Simulation summary

DD-RSH-CAM gives aluminum at an interstitial site (Al_i) in 2H-tungsten disulfide (remark: a lower state may be missing; a further charge may be stable; this method missed its lab check) a q_max (stable charge states) of 2 e and a lowest charge state that is stable of 0.00 e.
DD-PBE0 on HSE06 geometries gives a missing germanium atom (v_Ge) in rutile germanium dioxide (charge -1, spin 1/2, about Cs symmetry, nucleus: Ge with 6 O at 1.85 to 1.93 Å, 2.7 Å from the atom with the most spin) (remark: the state is in doubt) an e²qQ/h of ⁷³Ge of 12.5 MHz and a net spin within the atom's Voronoi cell of -0.001 electrons.